Simulation summary

When the Σ51 [1-10](551) symmetric tilt boundary in a bicrystal of fcc iridium is calculated with RPBE (remark: the same calculation in r2SCAN missed its lab check), the grain boundary energy is 1.362 J/m².

We ran DFT (r2SCAN) on the Σ49 (9-14)[11-2] symmetric tilt grain boundary in bcc W (remark: this method missed its lab check) and found that its grain boundary energy is 3.019 J/m² and its excess volume per area is 0.33 Å.

We ran DFT (PBEsol) on the Σ21 (4-21)[11-2] symmetric tilt grain boundary in CsCl-type RuAl (remark: not checked against measurements) and found that its grain boundary energy is 1.702 J/m².

When the Σ61 (954)[-111] symmetric tilt grain boundary in fcc Rh is calculated with DFT (r2SCAN) (remark: this method missed its lab check), the grain boundary energy is 1.348 J/m² and the excess volume per area is 0.26 Å.

We ran RPBE on the asymmetric 71° grain boundary (1 0 1)/(-4 3 -5) in D022 Al3Ti (remark: not checked against measurements) and found that its grain boundary energy is 1.24 J/m².

When the Σ21 (541)[-111] symmetric tilt grain boundary in fcc Ag is calculated with DFT (r2SCAN) (remark: this method missed its lab check), the grain boundary energy is 0.491 J/m² and the excess volume per area is 0.30 Å.

We ran DFT (r2SCAN) on the asymmetric 10.9° tilt grain boundary about [0001], (1 -2 1 0)/(1 -3 2 0) in hcp Ru (remark: not checked against measurements; a lower structure may exist) and found that its grain boundary energy is 1.56 J/m².

When the (22-47) twin in WC-type TaN is calculated with DFT (r2SCAN) (remark: not checked against measurements; a lower structure may exist), the grain boundary energy is 3.048 J/m² and the excess volume per area is 0.73 Å.

We ran DFT (PBEsol) on the Σ33(225)[1-10] symmetric tilt GB in fcc Au (remark: the same calculation in r2SCAN missed its lab check; a lower structure may exist; may depend on the cell's size) and found that its grain boundary energy is 0.342 J/m².

We ran DFT (r2SCAN) on the (21-34) twin interface in hcp Os (remark: this method missed its lab check) and found that its grain boundary energy is 2.567 J/m² and its excess volume per area is 0.33 Å.

We ran DFT (r2SCAN) on the Σ67 (337)[1-10] symmetric tilt grain boundary in rock-salt TiC (remark: not checked against measurements) and found that its grain boundary energy is 2.186 J/m² and its excess volume per area is 0.18 Å.

We ran DFT (PBEsol) on the (10-14) twin in WC-type MoP (remark: not checked against measurements; a lower structure may exist) and found that its grain boundary energy is 1.655 J/m².